| formula | symmetry | theory | remark | result |
|---|---|---|---|---|
| VWB₂ | Amm2, orthorhombic | hybrid DFT (HSE06) | doubtful: it includes the strain energy of another functional's geometry | formation energy -0.74 eV/atom |
| NaMg₂AlSeS₃ | Cm, monoclinic | hybrid DFT (HSE06) | - | lattice constant a 8.499 Å; lattice constant b 8.568 Å; lattice constant c 6.636 Å; density 2.413 g/cm³; mean distance to the nearest neighbour 2.378 Å; β of the conventional cell 128.8 ° |